Simulation summary

| Compound | Method | Shortest distance to an Ag atom at the most stable adsorption site [Å] | Height above the topmost atom of the clean surface at the most stable adsorption site [Å] | Bader charge in the most favourable adsorption site [e] | abs(m_s) of the adatom from Hirshfeld partitioning, lowest-energy adsorption site [Bohr magnetons] |
|---|---|---|---|---|---|
| isolated Cr adatom on Ag(100) | r2SCAN+rVV10 | 2.74 | 1.80 | 0.50 | 4.69 |